Simulation summary

With PET-MAD-S 1.6 (machine-learned potential), we obtain for alpha-Ta ([001], [110] shear strain component = +3.38%) an energy relative to the unstrained structure of 3.033 meV/atom and a shear stress τ of 1.648 GPa.

Calculations on α-PbO (No. 129) (uniaxial [100] strain of -1%) with r2SCAN+rVV10 yield an energy relative to the unstrained structure of 0.009 meV/atom and a uniaxial stress (+ tensile, − compressive) of -0.006 GPa.

With PET-OMat-S+D3(BJ) (machine-learned potential), we obtain for TlGaSSe (No. 156) (uniaxial [1-100] strain of +1.5%) an energy relative to the unstrained structure of 0.988 meV/atom and a uniaxial stress (+ tensile, − compressive) of 0.834 GPa.

With PET-OMat-S (machine-learned potential), we obtain for Pb2CdSn2S5 (R-3m) (+0.5% biaxial strain in the (0001) plane) an energy relative to the unstrained structure of 0.282 meV/atom and a mean in-plane stress (negative in compression) of 0.361 GPa.